Computed values

PBEsol run on SrZn2Cl5F [Cm, No. 8] (remark: doubtful) finished: directionally averaged hole effective mass (harmonic mean) = 2.693 m0
MACE-MPA-0 (machine-learned potential) run on ZrRuNiZn [F-43m, No. 216] finished: polycrystalline P-wave velocity = 5.036 km s⁻¹, polycrystalline transverse sound velocity = 2.269 km s⁻¹, Debye temperature (elastic) = 308.7 K
PET-OMat-S (machine-learned potential) run on Ba2Au2SnSbGe4 [Amm2, No. 38] finished: minimum optical phonon frequency ω_min at the Γ point (imaginary modes negative) = 48.81 1/cm
DSH run on CuCdAlS3 [Cm, No. 8], biaxial ε∥ = -1%, (001) plane finished: calculated direct band gap = 2.681 eV
PBEsol run on KCd2InTe4 [I-42m, No. 121] finished: directionally averaged hole effective mass (harmonic mean) = 0.315 m0, elastic stiffness c11 = 41.99 GPa, elastic stiffness c12 = 29.20 GPa, elastic stiffness c13 = 27.08 GPa, elastic stiffness c33 = 26.43 GPa, elastic stiffness c44 = -0.61 GPa
PET-MAD-S 1.6 (machine-learned potential) run on TaNb4N5 [P-6m2] finished: volume per atom = 10.9 Å3/atom
r2SCAN run on MgCd2ZnSe4 [Cm, No. 8] finished: directionally averaged hole effective mass (harmonic mean) = 0.383 m0, max. Γ phonon freq. (computed cell) = 290.2 1/cm, alloy formation enthalpy from the Cm parent compounds Cd3ZnSe4 and Mg3ZnSe4 = 4.263 meV atom⁻¹
PBEsol on HSE06 bands with spin–orbit coupling run on GaBNP [Pmc21], -1.2% uniaxial strain along [100] finished: isotropically averaged electron mobility μe at room temperature = 374.8 cm²/(V s), electron mobility along the stress direction at room temperature = 262.7 cm²/(V s), mean electron mobility transverse to the applied stress at room temperature = 430.8 cm²/(V s), directionally averaged hole mobility at room temperature = 190.8 cm²/(V s), longitudinal hole mobility μh (along the stress, T = 300 K) = 442.4 cm²/(V s), mean transverse hole mobility μh (⊥ loading axis, T = 300 K) = 65.00 cm²/(V s)